Simulation summary

Task: estimate the DD-PBE0 on HSE06 geometries result for Hf on In's site next to interstitial O in InGaZnO4 [P2/m] (Ga and Zn ordered in rows, charge 0, spin 1/2, on the In site with 6 O at a mean 2.19 Å, about Cs symmetry) (remark: this charge is never the stable one).
Answer: combined contribution of all gallium atoms to the net spin magnetisation 0.00 electrons, combined contribution of all hafnium atoms to the net spin magnetisation -0.02 electrons, combined contribution of all indium atoms to the net spin magnetisation -0.01 electrons, combined contribution of all oxygen atoms to the net spin magnetisation 1.03 electrons and combined contribution of all zinc atoms to the net spin magnetisation -0.01 electrons

Q: What does RPBE//rev-vdW-DF2 give for Al(CH₃)₃ adsorbed on CH₃-precovered Mo(110) with 3.6 CH₃ per nm² (1.12 nm² cell) (remark: the same calculation in rev-vdW-DF2 missed its lab check on clean surfaces; an adsorbed state may be short-lived)?
A: The change in adsorbate binding energy from the clean surface (positive = weakened, negative = strengthened) is 0.62 eV.

Task: estimate the r2SCAN-D4//ωB97X-D3(BJ) result for the vapor-phase conversion of MoI₄ and AlCl₃ into MoClI₃ and AlCl₂I by exchange of ligands (remark: not checked against measurements).
Answer: 298 K reaction enthalpy 19.6 kJ mol⁻¹

Task: estimate the rev-vdW-DF2 result for cyclo[CH₂CH₂CH₂CH₂CHCH] on Si-terminated C54 TiSi₂(111).
Answer: shortest C–Si bond length between adsorbate and surface 1.95 Å, shortest C–Ti bond length between adsorbate and surface 2.60 Å, shortest H–Ti bond length between adsorbate and surface 2.10 Å and largest C-C bond length inside the adsorbate 1.54 Å